Computed values

Formula, Space group, Case, Theory, Remark, Result, expt.
MgZrInC, P-6m2, "neutral Zr vacancy, 32-atom cell", r2SCAN, -, mean density of states in a window of roughly ±0.4 eV centred on E_F 0.374 states/eV per atom, -
MoW2N3, R32, "Cl substituting for N, 1 in 12", PBEsol, doubtful: it includes the strain energy of another functional's geometry, energy of substitution 5.03 eV, -
zirconium germanate (ZrGeO4), -, "(001) slab, about 11 Å thick, with S for the outermost O", HSE06@PBE, -, CBM depth below vacuum 4.36 eV, -
ferroelectric LiNbO3, R3c, "neutral Li vacancy, 40-atom cell", PBEsol, -, calculated largest spacing between adjacent energy levels near the Fermi level 3.263 eV; calculated HOMO-LUMO energy gap ΔE_HL 0.000 eV, "undoped LiNbO3 (trigonal, R3c): band gap = 4.2 eV (single crystal)"
Ga2Al3AsSb4, Imm2, "(100) surface, 8.7 Å film", PBE, -, mean nearest-neighbour distance 2.622 angstrom; height difference between the highest and lowest nuclei in the film 7.577 angstrom; min. internuclear distance 2.455 angstrom, -
CsRbO6Cl2, R3m, -, PBE+D3, doubtful: it relaxed to a cell whose proportions differ from the given one's by over 8%, calculated E_gap 4.86 eV, -
ordered Mg0.5Zn0.5O (11-20) surface, P3m1, 8.2 Å film, PBE, -, CBM depth below vacuum 3.37 eV, -
NiBrI, R3m, "Te substituting for I (Te_I), 1 in 8", PBE+D3(BJ), -, "a-axis length 3.754 angstrom; c-axis length 18.25 angstrom; ⟨d_NN⟩ (dopant site, 3-fold coordination) 2.586 angstrom; change in cell volume per atom -1.701 %", -